Simulation summary

| compound | symmetry | case | method | remark | result |
|---|---|---|---|---|---|
| Sc,Mo co-doped antipolar orthorhombic Pbca ZrO2 with 6.25% Sc and 3.12% Mo on the cation sites | - | stress-free, Zr29Sc2MoO64 SQS supercell, one configuration | GGA-PBEsol | not checked against measurements | minimum pseudocubic lattice parameter 5.010 Å; intermediate pseudocubic lattice parameter 5.064 Å; longest cell edge in the pseudocubic setting 5.237 Å |
| 3-atom Re cluster on the Ir(111) surface | - | energetically preferred 3D or upright adsorption geometry | r²SCAN+rVV10 | - | shortest Re-Re distance in the cluster 2.33 Å; nearest-neighbor distance to a surface Ir atom 2.40 Å; Q_Bader of the cluster 0.92 e; sum of the Hirshfeld spin moments of the cluster atoms 0.7 Bohr magnetons; E_adh (vs. isolated cluster at its as-adsorbed geometry, positive if bound) 10.43 eV |
| atomic H on acac-precovered Mo(110) (2.3 acac/nm²) | - | 1.75 nm² cell, acac: acetylacetonate | optB88-vdW//rev-vdW-DF2 | the same calculation in rev-vdW-DF2 missed its lab check on clean surfaces; the layer has a lower arrangement that the search missed | formation energy E_f with respect to gaseous H2 -0.51 eV |
| amorphous In-Zn oxide (In:Zn = 1:5) | - | In atom (bonded to 6 O; 2.76 Å from the defect) at interstitial H (charge +1; as a hydroxyl; nearest metals Zn at 2.2 Å, Zn at 2.4 Å, Zn at 2.6 Å, Zn at 2.7 Å and In at 2.8 Å) | LAK on r²SCAN geometries | such values missed their lab check, which had only other elements; a learned potential made the glass | ¹¹⁵In quadrupole coupling C_Q (eQV_zz/h) -95 MHz |
| the aqueous cleavage of the Ti-N bond of Ti(OH)3-NHTi(OH)3 (a cluster model of the oxidised surface of a nitride of Ti) by oxalic acid | - | 3 further explicit waters, etchant at 1 mol/L, a path on which the metal first binds the new group | r²SCAN-D4/SMD//B3LYP-D4 | this method missed its lab check; includes the metal's uptake of water; the metal may hold too few waters; forms with a further bridge, which can be much lower, were left out | Gibbs energy ΔG of the post-reactive complex relative to the reactants at infinite separation (25 °C) -165.9 kJ/mol |
| amorphous In-Ga-Zn oxide (In:Ga:Zn = 1:1:2) | - | O atom (neighbours Ga at 1.82 Å (which has 4 O), Ga at 1.91 Å (4 O), Zn at 1.99 Å (4 O); 3.55 Å from the defect) at interstitial H (charge -1; as H on metal; nearest metals Ga at 1.7 Å, In at 1.9 Å, Zn at 2.8 Å, Zn at 2.9 Å and Zn at 3.2 Å) | HSE06 ΔSCF on r²SCAN geometries | not checked against measurements; a learned potential made the glass; usually not the lowest form at this charge; without the cell's charged background, about 0.2 eV higher per unit of positive charge | ΔBE(O 1s) relative to the O mean in the defect-free film 0.27 eV |
| Q³ α-cristobalite SiO2(101) surface (4.9 SiOH nm⁻²) | - | band of the La-O stretch of O bonded to Hf and La (mixed with the skeletal bend at Hf bonded to three N and O; 2 modes per cell) at the reacting site after the step La-O-H* + Hf(NMe2)4 → La-O-Hf(NMe2)3* + HNMe2 (earlier: LaCp3 binds at O-H and loses Cp as CpH, then H2O replaces the grafted group's Cp with OH, releasing CpH (twice)), computational cell 1.6 nm² in area | rev-vdW-DF2 | such values missed their lab check in r2SCAN+rVV10; other bonds also changed, which the equation doesn't show; the product may have lower forms; less sure, as it couples to atoms that were held | intensity-weighted mean harmonic frequency 433 cm⁻¹ |
| amorphous In-Zn oxide (In:Zn = 2:1) | - | defect-free, quenched sample 4 | HSE06 ΔSCF on r²SCAN geometries | such values missed their lab check; a learned potential made the glass | change in mean BE(O 1s) − mean BE(In 3d) vs. crystalline In2O3 -0.18 eV; change in mean BE(O 1s) − mean BE(Zn 2p) vs. crystalline ZnO -0.49 eV |
| MoS2 | - | recoiling S atom, 2H polytype, bonded to 3 Mo, 150-atom cell at 0 K, at r2SCAN+rVV10's lattice, kicked about 3° off the line of one of its bonds, towards that neighbour, 3° from pointing at a bonded neighbour, 47° from the c axis, on a line that passes 0.1 Å from the Mo atom 2.4 Å ahead, one trajectory after a recoil of 24.8 eV | HSE06 on r²SCAN geometries | not checked against measurements | trajectory's peak potential energy above that of the defect-free crystal 19.76 eV |
| alpha-Al2O3 | R-3c, #167 | N_O–Ca_Al complex, ground-state structure at each charge state q | DD-r²SCAN | the supercell may bias an open shell's anisotropy; not checked against measurements | linear strain dependence of the formation energy under in-plane biaxial tension on (001), defect charge -1, Fermi level pinned at the valence band edge -567 meV/%; lowest slope of formation energy vs. tensile strain among defect orientations, uniaxial stress along [100], charge -1, Fermi level at the valence band maximum -202 meV/%; upper limit over orientations of the formation energy vs. tensile strain slope, uniaxial stress along [100], charge -1, Fermi energy at the valence band edge -199 meV/% |
| 4H-SiC | P63mc, #186 | C_i–C_i complex, spin magnetic moments of 0 and 1 μB in charge states +2 and +1, respectively | DD-r²SCAN | such barriers missed their lab check, and real ones can be far lower | E_b,p (classical, CC diagram, q = +1 before capture) 0.00 eV; non-radiative hole-capture barrier by Marcus theory, starting from charge state +1 0.01 eV |
| indium gallium oxide (amorphous, 1 In per 1 Ga) | - | O atom (bonded to 2 In and 1 Ga; 2.62 Å from the defect) at interstitial H (charge -1; as H on metal; nearest metals In at 1.8 Å, In at 2.0 Å, Ga at 3.1 Å, Ga at 3.5 Å and Ga at 3.7 Å) | r2SCAN meta-GGA | not checked against measurements; a learned potential made the glass; usually not the lowest form at this charge; without the cell's charged background, about 0.2 eV higher per unit of positive charge; with the core hole its sign may differ | initial-state contribution to the O 1s binding energy shift from the average over O atoms in the defect-free film -0.47 eV; initial-state O 1s core-level shift (CLS) from the same atom's binding energy in the pristine structure -0.34 eV |
| clean Si(001)-2×1 | - | band of the bend of SiH bonded to three Si (2 modes per cell) at the reacting site after the step SnH4(g) → SnH3* + H* (at neighbouring atoms of two dimers in one row (bare Si and bare Ge)), 2.4 nm² cell | r²SCAN+rVV10 | not checked against measurements; the product may have lower forms | infrared band strength per cell for out-of-plane polarisation 0.2 km/mol |
| adsorbate-free Ru(0001) | - | Ru atom (bonded to 5 O, and to 2 Ru of the surface) of intact adsorbed Ru(acac)3, at a coverage of 0.63/nm² | RPBE ΔSCF on r²SCAN+rVV10 geometries | not checked against measurements; partly dissociated, with a bond stretched by over 18%; less sure for a transition metal in a compound | core-level Ru 3d5/2 binding-energy shift (relative to Ru bonded to 10 C in gaseous RuCp2, after adding the adsorbate-free surface's work function) -0.27 eV |
| the gas-phase reaction GaH2(SiH3) → GaH + SiH4 | - | - | transition-state theory on PBE0-D3(BJ) | not checked against measurements | log10 k∞ (s⁻¹) at 300 °C -0.8; log10 k∞ (s⁻¹) at 400 °C 1.2 |
| interstitial C near the interface of Al2O3 on 4H-SiC(0001) | - | 0.6 Å into the amorphous Al2O3 from interface 2, the C face, (000-1), of 4H-SiC against Al2O3, bonded to 1 C + 1 O at charge +2, bonded to 1 Al + 1 C + 1 O at charge -4 | HSE06 hybrid DFT | one site in one model | total spin moment in charge state +2 0.00 Bohr magnetons; nearest-neighbour distance of the C atom (C–O), q = +2 1.154 Å; net atomic charge on the C atom from IAO population analysis, charge state +2 0.52 e |
| one Br atom on free-standing monolayer 1H-WS2 with two S vacancies, one in each face and as close as they can be | - | - | r²SCAN+rVV10 | bonds of the sheet break open; new bonds form within the sheet; an electronic state is unsure; the atom probably desorbs more easily than it passes | zero-point correction to the translocation barrier relative to the initial adsorption site 0.00 eV |
| orthorhombic SrBi2Ta2O9 | Cmc21, #36 | Si_Sr, atoms exchanged with reservoirs of the pure elements | HSE06 hybrid DFT | not checked against measurements | formation energy ΔE_f with the Fermi level at the center of the bandgap 1.84 eV; favoured charge state with the Fermi energy at the middle of the band gap 2 e; formation energy at the VBM for charge state +2 -1.91 eV; formation energy at the VBM for charge state 0 5.11 eV |
| amorphous In-Ga-Zn oxide (In:Ga:Zn = 10:1:1) | - | O atom (bonded to 4 In; to 3 In without the defect; 3.15 Å from the defect) at interstitial H (charge -1; as a hydroxyl; nearest metals Ga at 2.4 Å, In at 2.6 Å, In at 2.7 Å, In at 2.7 Å and In at 3.2 Å) | r2SCAN meta-GGA | not checked against measurements; a learned potential made the glass; metals trap two of the electrons, and in HSE06 such forms are almost never as stable as charge +1; includes a lasting rearrangement of the glass; without the cell's charged background, about 0.2 eV higher per unit of positive charge; with the core hole its sign may differ | initial-state contribution to the O 1s binding energy shift from the average over O atoms in the defect-free film 0.09 eV; initial-state O 1s core-level shift (CLS) from the same atom's binding energy in the pristine structure 0.26 eV |
| the reaction CH2CHCH* → C2H2* + CH2* on Co/Si-terminated CoSi2(110) | - | - | r²SCAN+rVV10//rev-vdW-DF2 | the same calculation in rev-vdW-DF2 missed its lab check | activation energy from the adsorbed reactant 1.18 eV |
| the reactant complex of the gas-phase oxidative addition Rh(acac) + HBr → RhH(acac)Br | - | triplet; acac: acetylacetonate | PBE0-D3(BJ)//ωB97X-D3(BJ) | not checked against measurements; a ground state's spin is unsure | enthalpy relative to the separated reactants at 298 K -64.3 kJ/mol |
| Ru self-diffusion along the coincidence interface of Ru(0001) with bcc Ta(110) | - | 6:5 interface supercell, azimuthal rotation 19.5°, misfit strain of 0.2% and -1.8% taken up by Ta | GGA-PBEsol | the same calculation in r2SCAN missed its lab check; an idealized interface; metastable, as the host can rebuild around the defect | vacancy formation energy of Ru 2.11 eV |
| GaAs | F-43m | Ga on As's site at the Ga core of the perfect 60° dislocation, Burgers vector 1/2⟨110⟩, line along ⟨110⟩, glide plane (111), core structure: glide set, with a 5/7 ring and a single period, one defect per 16.0 Å of line | r2SCAN meta-GGA | - | shortest interatomic distance from Ga in the bulk crystal (charge state -1) 2.38 Å; net charge on the gallium atom from Löwdin population analysis, for the bulk defect with total charge -1 -0.25 e; Hirshfeld-projected atomic moment of gallium in the bulk for defect charge -1 0.20 Bohr magnetons |
| TiI adsorbed on Al-terminated γ-TiAl(110) precovered with 17.5 Al per nm² | - | slab area 1.37 × 10⁻¹⁴ cm² per cell | rev-vdW-DF2 | - | nearest surface Al distance from adsorbate Ti 2.69 Å; internal Ti-I bond length of the adsorbate 2.58 Å |